Calculated properties

When tetragonal TlSe is calculated with r2SCAN+rVV10, the magnetization M is 0.00 μ_B/atom.